DFT results

crystal  space group  case  method  remark  result
AuInSn3  Cc  -  LAK  -  D(E) averaged from about 0.2 eV below to about 0.2 eV above E$_{F}$ 0.340 states/eV per atom
CoNiGeSi  Pmmm  -  WC  -  D(E) averaged from about 0.2 eV below to about 0.2 eV above E$_{F}$ 0.581 states/eV per atom; average v$_{F}$ 4.632 10⁵ m/s
Na$_{2}$Al$_{2}$SiSn  P4mm, no. 99  -  revTPSS  doubtful  D(E) averaged from about 0.2 eV below to about 0.2 eV above E$_{F}$ 0.185 states/eV per atom
Ni$_{2}$Pt$_{3}$Ru$_{5}$  P2/m, no. 10  constrained to the Fe$_{5}$Pt$_{3}$Ni$_{2}$ lattice  DFT (PBE)  -  D(E) averaged from about 0.2 eV below to about 0.2 eV above E$_{F}$ 1.160 states/eV per atom